DFT results

1. Ag2PtIn (P4/mmm, tetragonal): DFT (r2SCAN) field gradient Vzz (Ag) 6.94 ×10²¹ V/m², field gradient's asymmetry (Ag) 0.63, field gradient Vzz (In) 8.22 ×10²¹ V/m², field gradient's asymmetry (In) 0.00, quadrupole coupling size (In) 153 MHz, highest NQR line (In) 25.6 MHz
2. Na3LaNp2Te6 (C2/m, monoclinic): r2SCAN+rVV10 field gradient Vzz (La) 1.59 ×10²¹ V/m², field gradient's asymmetry (La) 0.16, quadrupole coupling size (La) 7.94 MHz, highest NQR line (La) 1.70 MHz
3. SiAs (R-3m): r2SCAN+rVV10 field gradient Vzz (Si) -2.04 ×10²¹ V/m², field gradient's asymmetry (Si) 0.00, field gradient Vzz (As) -9.75 ×10²¹ V/m², field gradient's asymmetry (As) 0.00, quadrupole coupling size (As) 73.3 MHz, highest NQR line (As) 36.7 MHz
4. Tm6ReO12 (R-3): DFT (r2SCAN) field gradient Vzz (Re) -19.8 ×10²¹ V/m², field gradient's asymmetry (Re) 0.00, quadrupole coupling size (Re) 929 MHz, highest NQR line (Re) 279 MHz
5. In5GaS6 (P21/m): DFT (r2SCAN) field gradient Vzz (Ga) -0.91 ×10²¹ V/m², field gradient's asymmetry (Ga) 0.79, quadrupole coupling size (Ga) 3.78 MHz, highest NQR line (Ga) 2.07 MHz
6. Co6AlGe (P4/mmm, tetragonal): DFT (r2SCAN) field gradient Vzz (Al) -0.17 ×10²¹ V/m², field gradient's asymmetry (Al) 0.00, quadrupole coupling size (Al) 0.586 MHz, highest NQR line (Al) 0.176 MHz, field gradient Vzz (Ge) 0.70 ×10²¹ V/m², field gradient's asymmetry (Ge) 0.00
7. Al2PuCmO6 (Cm, monoclinic): r2SCAN+U field gradient Vzz (Al) 0.27 ×10²¹ V/m², field gradient's asymmetry (Al) 0.12, quadrupole coupling size (Al) 0.961 MHz, highest NQR line (Al) 0.287 MHz
8. Ti3Ni4Ga2 (P-3m1): DFT (r2SCAN) field gradient Vzz (Ga) -2.62 ×10²¹ V/m², field gradient's asymmetry (Ga) 0.00, quadrupole coupling size (Ga) 10.8 MHz, highest NQR line (Ga) 5.42 MHz
9. In4SnBi (Pmma): DFT (r2SCAN) field gradient Vzz (Sn) -15.8 ×10²¹ V/m², field gradient's asymmetry (Sn) 0.34, field gradient Vzz (Bi) -26.4 ×10²¹ V/m², field gradient's asymmetry (Bi) 0.40, quadrupole coupling size (Bi) 270 MHz, highest NQR line (Bi) 44.4 MHz
10. Sr2CaZn3Sn4 (P-4m2): DFT (r2SCAN) field gradient Vzz (Sr) -2.28 ×10²¹ V/m², field gradient's asymmetry (Sr) 0.96, quadrupole coupling size (Sr) 16.8 MHz, highest NQR line (Sr) 2.58 MHz, field gradient Vzz (Ca) -1.89 ×10²¹ V/m², field gradient's asymmetry (Ca) 0.00
11. Mg2Ru5SiP2 (P4/mbm, tetragonal): DFT (r2SCAN) field gradient Vzz (Mg) 0.96 ×10²¹ V/m², field gradient's asymmetry (Mg) 0.31, quadrupole coupling size (Mg) 4.63 MHz, highest NQR line (Mg) 1.36 MHz, field gradient Vzz (Si) 3.64 ×10²¹ V/m², field gradient's asymmetry (Si) 0.00
12. Mg3NiIn (Pmma): DFT (r2SCAN) field gradient Vzz (Ni) 1.35 ×10²¹ V/m², field gradient's asymmetry (Ni) 0.75, quadrupole coupling size (Ni) 5.27 MHz, highest NQR line (Ni) 2.87 MHz, field gradient Vzz (In) 1.21 ×10²¹ V/m², field gradient's asymmetry (In) 0.94